Simulation summary

At the r2SCAN+rVV10 level, substitutional Si_Hf defect at the (010) 180° domain wall of Pca2_1 HfO2 (tetragonal pattern not reversed, polar layers in register, biaxially strained -2% across the polar axis, charge 0, defect at (0, 0, 0) of the non-polar parent's unit cell, 52 Å² of wall per defect) shows a shortest Si bond length at the most stable site at the domain wall of 1.67 Å, an AIM charge of Si (Bader partitioning) at its optimal site at the domain wall of 3.30 e, a minimum Si bond length in the lower-energy domain of 1.69 Å and a Bader charge of Si in its preferred domain of 3.29 e.